Computed values

1. pristine iridium (111) substrate, C atom (bonded to H, 2 C and Mg; one of 4 alike) of intact adsorbed MgCp2, adsorbed at an areal density of 0.98/nm²: r²SCAN+rVV10 (remark: partly dissociated, with a bond stretched by over 18%) bond distance R(C–H) 1.08 Å, minimum C–C bond length 1.37 Å, d_max(C–C) 1.46 Å, bond distance R(C–Mg) 2.54 Å, perpendicular height above the outermost heavy atom of the adsorbate-free substrate 4.1 Å